Calculated properties

1. LaYSc2Se4 in #10: r2SCAN first-neighbor distance r(Sc–Se) 2.72 Å, first-neighbor distance r(Y–Se) 2.91 Å, first-neighbor distance r(La–Se) 2.98 Å
2. CoIrPd in I4mm: r2SCAN first-neighbor distance r(Co–Ir) 2.54 Å, first-neighbor distance r(Co–Pd) 2.65 Å
3. SrScH5 in #15: r2SCAN first-neighbor distance r(Sc–H) 2.00 Å, first-neighbor distance r(Sr–H) 2.46 Å
4. ordered Zr0.5Ti0.5O2 in #14: r2SCAN first-neighbor distance r(Ti–O) 1.94 Å, first-neighbor distance r(Zr–O) 2.08 Å
5. Ba2Pd4Bi3Sb in P-4m2: r2SCAN+rVV10 first-neighbor distance r(Pd–Bi) 2.75 Å, first-neighbor distance r(Pd–Sb) 2.75 Å, first-neighbor distance r(Ba–Pd) 3.59 Å
6. ZrCuAuIn in #216: r2SCAN first-neighbor distance r(Cu–In) 2.86 Å, first-neighbor distance r(Zr–Au) 2.86 Å, first-neighbor distance r(Zr–Cu) 2.86 Å
7. LiSbP4O12 in #15: r2SCAN first-neighbor distance r(P–O) 1.48 Å, first-neighbor distance r(Li–O) 1.88 Å, first-neighbor distance r(Sb–O) 2.19 Å
8. Tl5AuBr8 in #82: r2SCAN+rVV10 first-neighbor distance r(Au–Br) 2.46 Å, first-neighbor distance r(Tl–Br) 3.06 Å
9. CoGeS in #4: r2SCAN first-neighbor distance r(Co–S) 2.15 Å, first-neighbor distance r(Co–Ge) 2.31 Å
10. LuNbN2 in P63/mmc: r2SCAN first-neighbor distance r(Nb–N) 2.25 Å, first-neighbor distance r(Lu–N) 2.29 Å
11. PbBiPuO6 in #163: r2SCAN+U first-neighbor distance r(Pu–O) 2.01 Å, first-neighbor distance r(Bi–O) 2.35 Å, first-neighbor distance r(Pb–O) 2.55 Å
12. SrBiUO2 in #107: r2SCAN first-neighbor distance r(U–O) 2.19 Å, first-neighbor distance r(Sr–O) 2.50 Å, first-neighbor distance r(Bi–U) 3.60 Å
13. Cs2LiGa3F12 in R-3m: r2SCAN first-neighbor distance r(Ga–F) 1.82 Å, first-neighbor distance r(Li–F) 2.03 Å, first-neighbor distance r(Cs–F) 3.08 Å
14. K6BrF5 in #12: r2SCAN first-neighbor distance r(K–F) 2.53 Å, first-neighbor distance r(K–Br) 3.05 Å
15. Mg14ZnVO16 in #123: r2SCAN+U first-neighbor distance r(Mg–O) 2.07 Å, first-neighbor distance r(V–O) 2.11 Å, first-neighbor distance r(Zn–O) 2.11 Å
16. Ti3NbRu4 in #47: r2SCAN first-neighbor distance r(Ti–Ru) 2.64 Å, first-neighbor distance r(Nb–Ru) 2.68 Å